DFT results

amorphous InGaZnO4 generated with a cooling rate of 3 K/ps, Zn atom (bonded to 4 O; to 5 O without the defect; 2.96 Å from the defect) at an O vacancy (charge +2; the missing O was bonded to 1 In, 1 Ga and 2 Zn; nearest metals Zn at 2.2 Å, In at 2.5 Å, Ga at 2.7 Å, Zn at 3.0 Å and In at 3.5 Å) by HSE06 on r2SCAN geometries (remark: such values missed their lab check; a learned potential made the glass; includes a lasting rearrangement of the glass) => quadrupole coupling C_Q of ⁶⁷Zn 25.3 MHz